Relaxed structures from a DFT study of an N vacancy near the interface of Si2N2O on Si(001)

They can include metastable forms and reference structures, such as a clean host or a free molecule. Learned potentials proposed many of the starting structures, and made any amorphous part.

A periodic cell (H8N49O25Si161, charge -1), relaxed in r2SCAN:
243
Lattice="11.5491 0 0 0 11.5491 0 -0.0578 0.2343 28.0609" pbc="T T T"
O 7.349 7.467 0.113
N 11.31 0.186 0.157
N 3.486 3.31 0.348
Si 6.533 11.443 0.644
Si 9.494 3.879 0.728
Si 1.357 0.311 0.892
Si 5.089 3.672 0.903
Si 5.899 7.598 0.898
Si 1.355 7.769 0.907
Si 9.69 0.069 0.976
Si 10.469 7.793 0.998
Si 2.066 4.012 1.129
Si 5.805 1.781 2.081
Si 9.622 5.849 2.08
Si 5.962 9.627 2.104
Si 1.888 9.8 2.051
Si 5.594 5.673 2.195
Si 9.526 2.034 2.252
Si 9.751 9.659 2.26
Si 1.657 2.076 2.402
Si 1.925 5.973 2.356
Si 3.895 9.751 3.379
Si 3.8 1.906 3.469
Si 7.649 5.796 3.453
Si 7.614 1.973 3.577
Si 11.477 5.769 3.595
Si 7.782 9.611 3.577
Si 0.086 9.743 3.625
Si 11.356 2.033 3.745
Si 3.826 5.917 3.686
Si 3.828 0.044 4.881
Si 3.831 3.87 4.861
Si 7.672 3.919 4.894
Si 7.681 7.694 4.914
Si 11.533 7.759 4.919
Si 3.868 7.888 4.911
Si 7.695 11.577 4.911
Si 11.511 0.072 5.019
Si 11.476 3.942 5.047
Si 5.742 3.934 6.244
Si 1.929 0.075 6.296
Si 5.755 0.064 6.255
Si 1.93 3.892 6.268
Si 9.542 3.932 6.336
Si 9.604 7.748 6.299
Si 1.927 7.786 6.271
Si 5.768 7.802 6.3
Si 9.576 11.599 6.337
Si 5.764 2.014 7.61
Si 1.944 5.827 7.608
Si 5.737 5.841 7.634
Si 1.926 2 7.654
Si 9.584 1.999 7.671
Si 9.587 5.839 7.688
Si 1.904 9.703 7.655
Si 5.764 9.728 7.662
Si 9.577 9.68 7.685
Si -0.015 2.011 8.999
Si 3.853 2.033 8.997
Si 7.66 2.017 9.018
Si 0.015 5.807 8.976
Si 3.827 5.825 9.013
Si 7.651 5.841 9.027
Si -0.016 9.704 9.018
Si 3.834 9.726 9.021
Si 7.659 9.732 9.055
Si 0.013 7.733 10.311
Si 3.833 7.766 10.33
Si -0.013 0.107 10.367
Si 3.845 0.139 10.37
Si 7.666 0.131 10.412
Si 0.002 3.913 10.398
Si 3.826 3.917 10.42
Si 7.667 3.915 10.418
Si 7.646 7.775 10.355
Si 9.622 7.748 11.621
Si 9.62 0.127 11.735
Si 1.92 0.184 11.724
Si 5.726 7.743 11.711
Si 1.923 7.776 11.687
Si 5.736 0.147 11.781
Si 1.902 3.918 11.815
Si 5.741 3.901 11.801
Si 9.621 3.915 11.767
Si 9.636 9.668 12.941
Si 1.915 9.76 12.947
Si 5.707 9.694 12.992
Si 5.754 5.838 13.124
Si 1.932 5.895 13.112
Si 9.585 5.891 13.052
Si 9.663 2.008 13.188
Si 1.9 2.02 13.264
Si 5.728 2.033 13.266
Si 7.686 9.564 14.206
Si 3.779 9.726 14.336
Si 0.011 9.843 14.272
Si 11.503 6.026 14.382
Si 7.741 1.979 14.543
Si 3.855 5.831 14.517
Si 7.694 5.826 14.468
Si 3.794 2.013 14.719
Si -0.019 2.064 14.696
Si 7.682 11.395 15.582
Si 3.791 7.838 15.722
Si 0.01 8.024 15.672
Si 0.008 4.228 15.839
Si 7.622 7.787 15.755
Si 7.835 3.952 15.906
Si 3.8 11.464 15.911
Si 11.451 11.508 15.934
Si 3.808 4.038 16.098
Si 9.597 8.255 16.918
Si 5.862 10.742 16.878
Si 1.882 7.903 17.105
Si 5.657 8.225 17.074
Si 5.911 3.762 17.229
Si 9.383 11.157 17.167
Si 9.755 4.465 17.323
Si 1.791 4.696 17.331
Si 1.827 11.123 17.271
O 9.31 1.064 17.975
N 1.716 6.343 18.046
N 1.935 9.465 18.008
N 9.151 9.624 18.049
N 6.14 2.288 18.215
H 10.084 3.377 18.267
O 5.284 7.306 18.422
O 1.409 3.573 18.48
Si 9.814 6.621 18.482
N 1.901 0.742 18.551
N 6.27 4.766 18.649
Si 6.171 0.597 18.67
N 8.282 7.183 19.068
Si 1.685 2.266 19.39
Si 8.852 1.517 19.46
Si 6.641 3.327 19.509
Si 5.451 6.041 19.453
Si 8.289 8.887 19.464
N 4.849 11.41 19.481
Si 3.302 0.452 19.651
Si 1.184 6.59 19.729
N 11.072 7.072 19.663
Si 1.752 9.446 19.739
N 7.506 0.543 19.824
O 6.828 9.491 19.819
N 3.335 2.162 19.893
H 7.903 6.706 19.883
N 8.247 3.079 19.974
N 4.076 5.201 20.082
O 0.153 9.627 20.057
O 10.115 1.182 20.418
N 2.279 7.908 20.394
Si 5.363 10.049 20.593
N 2.502 10.75 20.561
Si 4.092 3.465 20.667
Si 10.852 8.422 20.739
O 5.687 3.148 20.828
N 1.321 5.317 20.814
O 6.225 6.588 20.822
N 0.79 2.49 20.929
N 9.213 8.766 20.951
Si 2.958 5.487 21.356
Si 7.461 0.335 21.535
Si 10.842 2.041 21.59
Si 8.437 3.263 21.7
O 10.05 3.469 21.829
Si 1.315 3.892 21.796
N 3.032 3.859 21.913
Si 3.419 8.029 21.883
N 5.975 11.202 21.888
H 7.699 4.428 22.174
Si 5.695 7.378 22.187
O -0.002 8.22 22.195
Si 2.522 10.768 22.238
N 8.636 10.933 22.319
N 8.051 1.749 22.462
Si 8.576 9.246 22.469
O 3.599 0.306 22.666
N 2.903 6.527 22.684
N 6.968 8.514 22.71
O 1.121 11.253 22.882
N 2.905 9.276 22.961
Si 5.136 0.363 23.148
N 10.763 1.313 23.176
Si 9.113 0.661 23.371
N 5.176 2.065 23.406
H 6.531 9.072 23.446
H 6.039 2.583 23.489
N 0.763 4.203 23.46
N 5.343 6.185 23.515
Si 11.114 8.091 23.743
Si 0.81 0.954 23.87
O 7.938 6.107 23.885
N 9.675 9.079 23.904
N 2.162 2.038 23.973
N 10.549 6.51 23.961
Si 3.728 5.872 24.063
Si 3.843 2.549 24.312
Si 11.316 5.1 24.445
N 3.431 4.226 24.504
Si 6.525 5.895 24.635
Si 2.349 9.337 24.592
Si 1.836 3.575 24.667
N 5.388 11.342 24.748
Si 9.209 5.96 24.833
N 0.959 8.244 24.788
H 2.009 10.691 24.93
N 8.503 11.54 24.889
N 9.86 4.362 25.036
H 5.212 10.385 25.028
O 6.641 4.393 25.23
Si 9.15 9.992 25.266
O 0.542 0.581 25.433
N 3.209 6.699 25.496
O 3.571 9.209 25.729
O 6.397 7.021 25.821
N 0.641 5.558 25.907
Si 1.511 6.998 25.873
Si 5.398 0.913 26.045
N 4.098 2.007 25.981
O 8.002 9.165 26.091
N 6.841 1.901 26.161
N 9.789 1.711 26.31
N 1.573 3.192 26.348
O 8.908 6.686 26.26
O 10.343 10.438 26.299
Si 8.25 0.947 26.351
Si 9.754 3.411 26.449
Si 10.95 0.417 26.528
Si 6.88 3.564 26.615
Si 7.66 7.675 26.603
Si 3.564 7.889 26.683
Si 2.913 2.4 27.14
Si 0.781 4.416 27.253
N 8.363 3.827 27.394
N 1.967 7.713 27.392
O 5.45 11.573 27.426
O 5.767 4.205 27.559
N 10.778 3.962 27.705
H 10.006 8.181 27.651
O 2.39 0.981 27.8
O 4.688 7.966 27.807
N 8.138 0.253 27.997

A periodic cell (H8N49O25Si161, net moment 1 μB), relaxed in r2SCAN:
243
Lattice="11.5491 0 0 0 11.5491 0 -0.0578 0.2343 28.0609" pbc="T T T"
O 7.343 7.465 0.11
N 11.311 0.197 0.155
N 3.485 3.31 0.347
Si 9.486 3.889 0.726
Si 6.535 11.452 0.658
Si 1.359 0.309 0.894
Si 5.089 3.677 0.903
Si 5.893 7.602 0.898
Si 1.345 7.765 0.921
Si 9.692 0.078 0.979
Si 10.461 7.795 1.001
Si 2.065 4.009 1.134
Si 5.807 1.789 2.085
Si 9.616 5.853 2.083
Si 5.96 9.629 2.106
Si 1.885 9.798 2.052
Si 9.524 2.042 2.25
Si 5.588 5.677 2.196
Si 9.747 9.664 2.259
Si 1.658 2.073 2.405
Si 1.919 5.969 2.362
Si 3.893 9.751 3.38
Si 3.801 1.908 3.471
Si 7.644 5.797 3.455
Si 7.615 1.977 3.58
Si 11.471 5.767 3.599
Si 7.78 9.612 3.578
Si 0.083 9.742 3.625
Si 11.354 2.035 3.744
Si 3.823 5.917 3.689
Si 3.827 0.043 4.881
Si 3.83 3.87 4.864
Si 7.67 3.921 4.896
Si 7.68 7.695 4.915
Si 11.531 7.758 4.919
Si 3.866 7.888 4.912
Si 7.694 11.578 4.911
Si 11.509 0.072 5.017
Si 11.474 3.941 5.049
Si 5.741 3.933 6.246
Si 1.927 0.074 6.293
Si 5.755 0.063 6.255
Si 1.928 3.891 6.268
Si 9.54 3.931 6.337
Si 9.602 7.747 6.299
Si 1.925 7.785 6.27
Si 5.767 7.801 6.3
Si 9.575 11.598 6.336
Si 5.763 2.011 7.61
Si 1.944 5.826 7.606
Si 5.737 5.839 7.634
Si 1.925 1.998 7.653
Si 9.582 1.996 7.67
Si 9.586 5.838 7.688
Si 1.903 9.702 7.652
Si 5.763 9.726 7.662
Si 9.577 9.678 7.683
Si -0.016 2.007 8.996
Si 3.851 2.029 8.995
Si 7.659 2.013 9.017
Si 0.016 5.804 8.974
Si 3.826 5.822 9.011
Si 7.651 5.837 9.027
Si -0.016 9.702 9.015
Si 3.833 9.723 9.019
Si 7.659 9.729 9.054
Si 0.015 7.73 10.307
Si 3.832 7.762 10.327
Si -0.013 0.104 10.365
Si 3.844 0.135 10.368
Si 7.666 0.126 10.411
Si 0.002 3.909 10.395
Si 3.825 3.913 10.417
Si 7.668 3.909 10.416
Si 7.647 7.771 10.355
Si 9.626 7.742 11.618
Si 9.621 0.121 11.732
Si 1.919 0.18 11.722
Si 5.725 7.738 11.707
Si 1.923 7.773 11.684
Si 5.735 0.141 11.778
Si 1.901 3.913 11.812
Si 5.742 3.895 11.796
Si 9.623 3.909 11.763
Si 9.641 9.661 12.937
Si 1.914 9.756 12.945
Si 9.59 5.884 13.048
Si 5.704 9.688 12.989
Si 5.757 5.832 13.117
Si 1.931 5.89 13.107
Si 9.668 2.002 13.184
Si 1.9 2.016 13.262
Si 5.73 2.028 13.262
Si 7.687 9.553 14.194
Si 3.776 9.72 14.334
Si 0.013 9.833 14.275
Si 11.505 6.013 14.382
Si 7.745 1.977 14.535
Si 3.856 5.824 14.505
Si 7.698 5.819 14.46
Si 3.796 2.01 14.714
Si -0.016 2.054 14.696
Si 7.695 11.389 15.563
Si 3.784 7.827 15.713
Si 7.619 7.779 15.747
Si 0.006 8.011 15.672
Si 0.013 4.215 15.841
Si 7.844 3.948 15.9
Si 3.799 11.462 15.909
Si 11.46 11.498 15.938
Si 3.812 4.036 16.089
Si 5.874 10.74 16.85
Si 9.589 8.244 16.914
Si 1.877 7.874 17.1
Si 5.651 8.218 17.057
Si 5.916 3.779 17.213
Si 9.389 11.152 17.156
Si 9.761 4.458 17.325
Si 1.798 4.667 17.331
Si 1.833 11.097 17.278
O 9.304 1.061 17.965
N 1.946 9.436 18.014
N 1.709 6.318 18.053
N 9.146 9.622 18.053
N 6.14 2.303 18.211
H 10.092 3.378 18.279
O 5.269 7.326 18.43
O 1.443 3.529 18.48
Si 9.804 6.615 18.484
Si 6.2 0.618 18.623
N 1.907 0.682 18.6
N 6.278 4.779 18.645
N 8.277 7.181 19.09
Si 8.861 1.523 19.447
Si 1.701 2.232 19.405
Si 5.441 6.045 19.44
Si 6.649 3.34 19.5
Si 8.317 8.882 19.462
N 4.885 11.395 19.462
Si 3.321 0.415 19.661
Si 1.158 6.558 19.721
N 11.064 7.083 19.668
Si 1.761 9.422 19.734
N 7.508 0.549 19.823
O 6.831 9.472 19.847
N 3.356 2.118 19.912
H 7.909 6.709 19.911
N 8.253 3.081 19.965
N 4.079 5.178 20.067
O 0.178 9.647 20.082
O 10.114 1.178 20.414
N 2.246 7.88 20.406
Si 5.518 10.198 20.577
N 2.624 10.649 20.581
Si 4.106 3.44 20.668
Si 10.862 8.435 20.746
O 5.703 3.145 20.825
N 1.312 5.289 20.807
O 6.184 6.617 20.819
N 0.803 2.463 20.935
N 9.223 8.797 20.951
Si 2.954 5.449 21.326
Si 7.5 0.383 21.541
Si 10.845 2.035 21.584
Si 8.455 3.286 21.687
O 10.069 3.476 21.805
Si 1.314 3.868 21.804
N 3.036 3.838 21.903
Si 3.259 7.982 21.92
N 6.002 11.234 21.901
H 7.723 4.46 22.15
Si 5.685 7.426 22.171
O -0.004 8.226 22.207
Si 2.516 10.75 22.259
N 8.649 10.961 22.324
N 8.061 1.781 22.469
Si 8.587 9.273 22.473
O 3.616 0.253 22.705
N 2.894 6.481 22.673
N 6.969 8.54 22.701
O 1.117 11.297 22.835
N 2.831 9.248 22.986
Si 5.145 0.366 23.184
N 10.763 1.332 23.178
Si 9.121 0.684 23.392
N 5.172 2.066 23.401
H 6.035 2.584 23.493
N 0.765 4.202 23.458
N 5.323 6.259 23.506
H 6.584 9.004 23.527
Si 11.094 8.09 23.753
Si 0.812 0.974 23.865
O 7.927 6.119 23.867
N 10.538 6.506 23.95
N 9.664 9.089 23.905
N 2.169 2.05 23.965
Si 3.725 5.878 24.077
Si 3.842 2.553 24.319
Si 11.306 5.096 24.437
N 3.439 4.234 24.5
Si 6.515 5.933 24.624
Si 2.3 9.338 24.629
Si 1.837 3.586 24.677
Si 9.195 5.959 24.821
N 0.923 8.242 24.814
N 5.416 11.343 24.768
H 1.955 10.701 24.912
N 8.5 11.554 24.892
N 9.846 4.361 25.02
H 5.219 10.392 25.055
O 6.607 4.428 25.218
Si 9.149 10.009 25.274
O 0.54 0.598 25.423
N 3.194 6.726 25.481
O 6.393 7.063 25.801
O 3.525 9.237 25.754
N 0.643 5.541 25.893
Si 1.493 6.992 25.887
N 4.097 2.009 25.979
Si 5.406 0.928 26.061
N 6.842 1.923 26.149
O 8.005 9.18 26.097
O 8.896 6.691 26.244
N 9.789 1.722 26.303
N 1.577 3.189 26.348
O 10.352 10.451 26.289
Si 8.248 0.965 26.361
Si 9.746 3.422 26.444
Si 10.953 0.433 26.529
Si 6.869 3.59 26.604
Si 7.66 7.688 26.605
Si 3.546 7.9 26.695
Si 2.913 2.397 27.148
Si 0.778 4.409 27.258
N 8.355 3.847 27.38
N 1.957 7.697 27.402
O 5.452 11.589 27.435
O 5.755 4.219 27.552
H 10.004 8.177 27.649
N 10.77 3.972 27.697
O 2.392 0.977 27.796
O 4.687 7.971 27.797
N 8.137 0.268 27.997

A periodic cell (H8N49O25Si161, charge +1), relaxed in r2SCAN:
243
Lattice="11.5491 0 0 0 11.5491 0 -0.0578 0.2343 28.0609" pbc="T T T"
O 7.361 7.475 0.121
N 11.322 0.222 0.163
N 3.497 3.331 0.35
Si 9.495 3.904 0.725
Si 6.537 11.473 0.674
Si 1.376 0.327 0.895
Si 5.098 3.694 0.919
Si 5.898 7.617 0.895
Si 1.358 7.771 0.918
Si 9.7 0.091 0.988
Si 10.473 7.805 0.996
Si 2.074 4.021 1.142
Si 1.896 9.809 2.045
Si 5.813 1.804 2.098
Si 9.622 5.865 2.081
Si 5.961 9.641 2.106
Si 5.59 5.694 2.199
Si 9.526 2.057 2.251
Si 9.754 9.671 2.256
Si 1.667 2.083 2.41
Si 1.923 5.98 2.365
Si 3.896 9.758 3.381
Si 3.806 1.916 3.48
Si 7.648 5.807 3.453
Si 7.622 1.987 3.587
Si 11.474 5.775 3.598
Si 7.785 9.617 3.575
Si 0.09 9.748 3.62
Si 11.358 2.042 3.743
Si 3.825 5.926 3.693
Si 3.827 0.047 4.883
Si 3.831 3.878 4.867
Si 7.671 3.932 4.898
Si 7.681 7.701 4.915
Si 11.532 7.765 4.917
Si 3.866 7.896 4.915
Si 7.696 11.582 4.91
Si 11.51 0.077 5.013
Si 11.475 3.948 5.048
Si 5.741 3.937 6.247
Si 1.925 0.075 6.293
Si 5.755 0.064 6.254
Si 1.927 3.895 6.269
Si 9.54 3.936 6.337
Si 1.923 7.787 6.271
Si 5.767 7.803 6.299
Si 9.603 7.75 6.297
Si 9.576 11.598 6.333
Si 5.759 2.012 7.608
Si 1.939 5.828 7.607
Si 5.733 5.842 7.634
Si 1.921 1.999 7.65
Si 9.579 1.997 7.665
Si 9.585 5.841 7.687
Si 1.898 9.702 7.652
Si 5.76 9.727 7.661
Si 9.575 9.679 7.682
Si 3.845 2.027 8.992
Si 7.655 2.01 9.011
Si 11.528 2.005 8.992
Si 0.01 5.804 8.976
Si 3.821 5.821 9.011
Si 7.647 5.837 9.024
Si 3.828 9.72 9.017
Si 11.529 9.697 9.015
Si 7.656 9.726 9.051
Si 0.005 7.727 10.312
Si 3.824 7.759 10.326
Si -0.02 0.1 10.359
Si 3.835 0.131 10.364
Si 7.658 0.123 10.405
Si -0.006 3.904 10.392
Si 3.816 3.909 10.414
Si 7.661 3.906 10.409
Si 7.641 7.769 10.353
Si 9.615 7.734 11.623
Si 9.613 0.113 11.724
Si 1.909 0.173 11.718
Si 5.718 7.731 11.703
Si 1.915 7.766 11.686
Si 5.727 0.135 11.77
Si 1.891 3.905 11.81
Si 5.734 3.887 11.787
Si 9.613 3.9 11.757
Si 9.625 9.658 12.936
Si 1.898 9.75 12.945
Si 9.577 5.869 13.047
Si 5.692 9.683 12.981
Si 5.747 5.822 13.109
Si 1.918 5.88 13.107
Si 9.658 1.991 13.173
Si 1.888 2.006 13.258
Si 5.722 2.019 13.253
Si 7.669 9.546 14.191
Si 3.764 9.714 14.328
Si -0.005 9.826 14.275
Si 11.491 5.998 14.383
Si 7.737 1.954 14.524
Si 3.848 5.812 14.498
Si 7.681 5.791 14.458
Si 3.789 2.002 14.703
Si 11.516 2.044 14.689
Si 7.671 11.375 15.572
Si 3.765 7.817 15.701
Si 7.595 7.758 15.728
Si -0.028 8 15.667
Si 0.003 4.196 15.841
Si 7.834 3.912 15.895
Si 3.788 11.46 15.901
Si 11.433 11.494 15.936
Si 3.809 4.022 16.082
Si 9.549 8.223 16.912
Si 5.85 10.717 16.858
Si 5.635 8.202 17.035
Si 1.852 7.87 17.073
Si 5.909 3.724 17.209
Si 9.362 11.123 17.163
Si 9.748 4.426 17.322
Si 1.798 4.648 17.318
Si 1.819 11.108 17.25
O 9.28 1.021 17.99
N 1.691 6.308 18.036
N 1.916 9.445 17.984
N 9.092 9.594 18.067
N 6.109 2.246 18.24
H 10.08 3.358 18.29
O 5.278 7.306 18.42
O 1.473 3.521 18.493
Si 9.77 6.586 18.469
N 1.905 0.66 18.611
N 6.308 4.741 18.631
Si 6.182 0.554 18.66
N 8.255 7.144 19.118
Si 1.709 2.217 19.41
Si 5.456 6.01 19.394
Si 8.852 1.478 19.472
Si 6.649 3.303 19.497
Si 8.294 8.844 19.477
N 4.868 11.287 19.533
Si 3.311 0.373 19.674
Si 1.115 6.545 19.678
N 11.03 7.069 19.655
Si 1.687 9.457 19.682
N 7.494 0.495 19.858
N 3.364 2.071 19.934
O 6.784 9.378 19.929
N 8.244 3.035 19.97
N 4.09 5.141 19.989
H 7.935 6.665 19.954
O 0.114 9.661 20.053
O 10.118 1.169 20.436
N 2.162 7.91 20.352
Si 4.116 3.412 20.65
N 2.583 10.621 20.593
Si 10.846 8.422 20.731
Si 5.52 10.128 20.665
O 5.709 3.137 20.83
N 1.327 5.319 20.803
O 6.146 6.6 20.819
N 0.805 2.482 20.938
N 9.214 8.791 20.956
Si 2.989 5.45 21.24
Si 7.496 0.357 21.575
Si 10.844 2.054 21.589
Si 8.437 3.273 21.686
O 10.05 3.486 21.799
Si 1.331 3.89 21.796
Si 3.062 8.077 21.838
N 3.053 3.864 21.871
N 6.011 11.155 21.967
H 7.701 4.451 22.13
Si 5.854 7.43 22.185
O -0.004 8.227 22.193
Si 2.469 10.783 22.266
N 8.686 10.977 22.335
N 8.039 1.775 22.486
N 3.054 6.547 22.541
Si 8.656 9.299 22.489
O 3.615 0.238 22.692
N 7.09 8.498 22.767
O 1.094 11.357 22.843
N 2.757 9.269 22.987
Si 5.132 0.349 23.216
N 10.758 1.381 23.198
Si 9.128 0.709 23.413
N 5.173 2.055 23.383
N 0.799 4.254 23.442
H 6.051 2.546 23.489
N 5.37 6.348 23.505
H 6.772 8.783 23.696
Si 11.103 8.093 23.751
Si 0.812 1.037 23.882
O 7.942 6.09 23.875
N 10.541 6.514 23.943
N 9.704 9.115 23.915
N 2.185 2.098 23.953
Si 3.763 5.933 24.04
Si 3.862 2.584 24.311
Si 11.318 5.109 24.432
N 3.475 4.286 24.453
Si 6.537 5.951 24.648
Si 1.867 3.643 24.673
Si 2.271 9.36 24.651
Si 9.214 5.957 24.829
N 0.919 8.245 24.815
N 5.4 11.355 24.798
H 1.908 10.72 24.917
N 8.505 11.562 24.902
N 9.869 4.363 25.013
H 5.245 10.401 25.097
O 6.567 4.443 25.222
Si 9.182 10.031 25.288
O 0.562 0.656 25.439
N 3.204 6.777 25.425
O 6.427 7.095 25.802
O 3.511 9.274 25.754
N 0.663 5.549 25.88
Si 1.506 7 25.882
N 4.114 2.054 25.971
Si 5.409 0.956 26.077
N 6.851 1.941 26.145
O 8.045 9.185 26.1
O 8.917 6.691 26.248
N 9.793 1.734 26.302
N 1.61 3.229 26.337
O 10.393 10.477 26.283
Si 8.253 0.978 26.374
Si 9.758 3.431 26.443
Si 10.971 0.464 26.542
Si 6.873 3.604 26.61
Si 7.696 7.701 26.627
Si 3.558 7.926 26.681
Si 2.929 2.426 27.151
Si 0.791 4.424 27.263
N 8.366 3.87 27.366
N 1.981 7.69 27.392
O 5.448 11.625 27.451
O 5.77 4.234 27.568
H 10.017 8.189 27.643
N 10.782 3.983 27.691
O 2.398 1.003 27.785
O 4.716 7.987 27.762
N 8.141 0.282 28.001

A periodic cell (H8N49O25Si161, charge +1), relaxed in r2SCAN:
243
Lattice="11.5491 0 0 0 11.5491 0 -0.0578 0.2343 28.0609" pbc="T T T"
O 7.344 7.484 0.063
N 11.327 0.247 0.16
N 3.495 3.336 0.351
Si 9.473 3.92 0.715
Si 6.546 11.499 0.689
Si 1.381 0.339 0.894
Si 5.097 3.704 0.916
Si 5.9 7.635 0.87
Si 1.344 7.781 0.942
Si 9.699 0.109 0.975
Si 10.462 7.81 0.993
Si 2.068 4.022 1.139
Si 1.895 9.82 2.049
Si 5.821 1.823 2.11
Si 9.616 5.872 2.081
Si 5.97 9.65 2.1
Si 9.518 2.07 2.244
Si 5.589 5.712 2.184
Si 9.752 9.685 2.245
Si 1.672 2.088 2.414
Si 1.916 5.979 2.369
Si 3.902 9.761 3.378
Si 3.81 1.923 3.484
Si 7.643 5.816 3.45
Si 7.626 1.998 3.597
Si 11.468 5.775 3.6
Si 7.789 9.625 3.573
Si 0.085 9.754 3.617
Si 11.354 2.047 3.737
Si 3.827 5.932 3.687
Si 3.831 0.05 4.883
Si 3.835 3.885 4.868
Si 7.673 3.943 4.902
Si 7.684 7.708 4.913
Si 11.531 7.769 4.915
Si 3.867 7.899 4.913
Si 7.698 11.587 4.912
Si 11.507 0.082 5.011
Si 11.474 3.948 5.049
Si 1.925 0.076 6.29
Si 5.758 0.065 6.256
Si 1.928 3.897 6.267
Si 5.743 3.94 6.251
Si 9.543 3.939 6.34
Si 1.924 7.788 6.269
Si 5.769 7.805 6.298
Si 9.604 7.751 6.298
Si 9.577 11.6 6.336
Si 1.924 2 7.648
Si 5.763 2.012 7.609
Si 1.941 5.829 7.609
Si 5.737 5.844 7.637
Si 9.581 1.999 7.667
Si 9.589 5.843 7.691
Si 1.899 9.702 7.651
Si 5.763 9.726 7.662
Si 9.578 9.679 7.682
Si -0.018 2.004 8.993
Si 3.848 2.025 8.992
Si 7.659 2.008 9.014
Si 0.014 5.803 8.981
Si 3.824 5.819 9.012
Si 7.653 5.835 9.028
Si -0.018 9.694 9.017
Si 3.83 9.716 9.016
Si 7.66 9.722 9.051
Si 0.009 7.725 10.318
Si 3.828 7.756 10.328
Si -0.017 0.098 10.36
Si 3.838 0.127 10.362
Si 7.663 0.119 10.404
Si -0.001 3.901 10.397
Si 3.823 3.905 10.416
Si 7.667 3.902 10.414
Si 7.649 7.766 10.357
Si 9.619 7.729 11.635
Si 9.616 0.107 11.726
Si 1.913 0.166 11.718
Si 5.725 7.726 11.704
Si 1.92 7.761 11.69
Si 5.731 0.128 11.766
Si 1.899 3.898 11.812
Si 5.741 3.88 11.793
Si 9.617 3.892 11.765
Si 1.904 9.745 12.949
Si 9.631 9.656 12.946
Si 5.698 9.678 12.978
Si 5.758 5.817 13.112
Si 1.929 5.873 13.108
Si 9.58 5.86 13.057
Si 9.66 1.979 13.181
Si 1.896 1.996 13.258
Si 5.729 2.005 13.254
Si 7.67 9.546 14.196
Si 3.775 9.708 14.326
Si 0.004 9.819 14.284
Si 11.501 5.981 14.384
Si 7.739 1.935 14.535
Si 3.86 5.806 14.499
Si 7.685 5.783 14.473
Si -0.024 2.023 14.689
Si 3.797 1.984 14.703
Si 7.679 11.36 15.596
Si 3.785 7.813 15.7
Si 7.597 7.762 15.731
Si -0.019 7.984 15.665
Si 0.005 4.172 15.836
Si 7.816 3.891 15.905
Si 3.809 11.444 15.907
Si 11.459 11.481 15.954
Si 3.825 4.005 16.07
Si 9.56 8.213 16.907
Si 5.859 10.722 16.898
Si 5.645 8.217 17.047
Si 1.865 7.853 17.06
Si 5.899 3.709 17.241
Si 9.388 11.114 17.174
Si 9.739 4.389 17.308
Si 1.817 4.602 17.292
Si 1.854 11.092 17.268
O 9.289 1.022 17.98
N 1.705 6.273 17.996
N 1.926 9.414 18.004
N 9.154 9.577 18.085
N 6.092 2.239 18.284
H 10.096 3.342 18.289
Si 9.723 6.543 18.433
O 5.28 7.326 18.425
O 1.525 3.487 18.485
N 1.971 0.641 18.623
Si 6.178 0.531 18.728
N 6.29 4.749 18.65
N 8.253 7.14 19.127
Si 1.761 2.192 19.422
Si 5.465 6.045 19.421
Si 8.863 1.498 19.459
Si 6.649 3.314 19.521
Si 8.354 8.833 19.497
Si 1.084 6.475 19.605
N 11.004 7.004 19.607
N 4.913 11.23 19.626
Si 3.366 0.339 19.717
Si 1.707 9.437 19.698
N 7.522 0.517 19.868
N 3.403 2.052 19.984
N 8.256 3.056 19.962
N 4.099 5.184 20.032
H 7.933 6.667 19.967
O 6.914 9.429 19.976
O 0.13 9.642 20.124
O 10.141 1.187 20.408
N 2.005 7.843 20.373
N 2.59 10.597 20.61
Si 4.127 3.432 20.678
Si 10.885 8.342 20.675
N 1.307 5.291 20.771
O 6.147 6.669 20.824
Si 5.571 10.003 20.793
N 0.837 2.468 20.934
O 5.724 3.176 20.869
N 9.294 8.718 21.001
Si 2.968 5.49 21.257
Si 7.529 0.365 21.577
Si 10.868 2.059 21.567
Si 8.47 3.286 21.675
O 10.085 3.499 21.771
Si 1.337 3.88 21.792
N 3.053 3.893 21.879
N 6.075 11.165 22.01
H 7.739 4.464 22.124
Si 5.846 7.642 22.11
Si 1.983 7.874 22.103
O 0.188 8.047 22.225
Si 2.476 10.719 22.279
N 8.76 10.992 22.301
N 8.075 1.79 22.481
Si 8.708 9.32 22.487
N 2.793 6.508 22.634
N 7.193 8.511 22.816
O 1.127 11.398 22.819
O 3.661 11.577 22.867
N 2.545 9.184 23
N 10.786 1.404 23.182
Si 5.19 0.304 23.268
Si 9.169 0.727 23.393
N 5.164 2.018 23.376
H 6.03 2.54 23.351
N 0.788 4.244 23.446
N 5.275 6.473 23.431
H 6.872 8.799 23.742
O 7.889 6.06 23.815
Si 11.075 8.04 23.841
Si 0.837 1.062 23.862
N 2.215 2.109 23.936
N 10.491 6.479 23.911
N 9.791 9.154 23.891
Si 3.705 5.98 24.034
Si 3.883 2.599 24.305
N 3.49 4.304 24.446
Si 11.291 5.083 24.434
Si 6.459 6.014 24.561
Si 1.885 3.648 24.658
Si 2.189 9.365 24.69
Si 9.146 5.909 24.783
N 0.884 8.188 24.864
N 5.487 11.352 24.861
N 8.542 11.576 24.881
N 9.834 4.338 24.991
H 1.748 10.69 24.994
O 6.497 4.52 25.209
H 5.275 10.412 25.17
Si 9.232 10.06 25.277
O 0.567 0.716 25.428
N 3.182 6.764 25.471
O 6.406 7.175 25.715
O 3.466 9.286 25.738
N 0.615 5.541 25.891
Si 1.496 6.96 25.937
N 4.121 2.067 25.966
Si 5.427 0.987 26.094
N 6.862 1.98 26.123
O 8.104 9.187 26.062
O 8.874 6.669 26.192
N 9.791 1.746 26.304
N 1.62 3.24 26.324
O 10.438 10.498 26.274
Si 8.252 0.994 26.355
Si 9.737 3.436 26.441
Si 10.987 0.498 26.537
Si 6.853 3.654 26.575
Si 7.682 7.713 26.569
Si 3.535 7.946 26.685
Si 2.935 2.435 27.145
N 8.348 3.904 27.347
Si 0.776 4.405 27.263
N 1.966 7.701 27.417
O 5.436 11.688 27.487
O 5.759 4.247 27.563
H 10.015 8.164 27.632
N 10.765 3.977 27.688
O 4.707 8.03 27.749
O 2.397 1.014 27.778
N 8.139 0.296 27.986
